Calculated properties

Q: What does PBEsol on HSE06 geometries give for a Ta atom occupying a Hf lattice site in HfO$_{2}$ (Pca2$_{1}$, no. 29) (charge -1, spin 1, about C1 symmetry, nucleus: Ta with 7 O at 2.12 to 2.31 Å, part of the defect and with the most spin) (remark: the electron may be partly the host's own)?
A: The net spin on the atom (in its Voronoi cell) is 1.127 electrons.